Computed values

[revTPSS] RbLiH2Br2Cl2 (No. 5), +1.2% uniaxial strain along [010]: calculated band gap = 4.95 eV
[r²SCAN] Sc2SbSe (No. 59): calculated band gap = 0.00 eV
[GGA-PBEsol] Y2HfCu6 (P6/mmm): calculated band gap = 0.00 eV
[PBEsol+DMFT] TiGeO4 (No. 82): calculated band gap = 6.04 eV
[PBEsol+DMFT] Mn2NiIn3 (No. 123), +3% biaxial strain in the (110) plane: calculated band gap = 0.00 eV
[PBEsol+DMFT] ScHf2VC4 (No. 10), -1.5% biaxial strain in the (010) plane: calculated band gap = 0.00 eV
[r2SCAN-L] Mo4GaPbC2 (P-6m2), on the lattice of Mo4GaGeC2: calculated band gap = 0.00 eV
[vdW-DF-cx] CsPdO6Br (No. 149), +1.5% biaxial strain in the (11-20) plane: calculated band gap = 1.11 eV
[ωB97X] C6H5N3OS (No. 4), at 6 GPa: calculated band gap = 7.81 eV
[HSE12s] Y2CoPdC (No. 123), +2% biaxial strain in the (001) plane: calculated band gap = 0.00 eV
[SCAN] YSeH (No. 187): calculated band gap = 2.04 eV
[HSE] Lu2SiSe (No. 166), on the lattice of Sc2SiSe: calculated band gap = 0.00 eV